Computed values

rev-vdW-DF2//r²SCAN+rVV10 gives the reaction Ru(EtCp)(NC4H4) → C11H12NRu* + H* (by C-H scission; Ru(EtCp)(NC4H4) = (ethylcyclopentadienyl)(pyrrolyl)ruthenium) at a full inhibitor layer of butanethiol (bound by BuSH → C4H9S* + ½ H2; 6.1 per nm²) on bare Cu(111) slab (1.48 nm² supercell) (remark: not checked against measurements; a surface atom is drawn up, over an unknown barrier; from a constrained structure, not a true saddle) a transition-state energy referenced to the reactants at infinite separation of 4.35 eV, an activation barrier from the adsorbed state of 4.72 eV and a change in transition-state energy on inhibition, inhibited minus uninhibited, most favourable site on each surface of 3.83 eV.

optB88-vdW//r²SCAN+rVV10 gives HfCl4 adsorbed on a full inhibitor layer of pinacolborane (bound by HBpin + H* → BC6H12O2* + H2; 3.3 per nm²), less one molecule per cell, on amorphous HfO2 surface bearing 6.7 OH groups per nm² (1.19 nm² supercell) (remark: not checked against measurements; it binds more strongly between the inhibitors; one patch of a glass that a learned potential made) a non-dissociative adsorption energy (negative if bound) of -0.80 eV.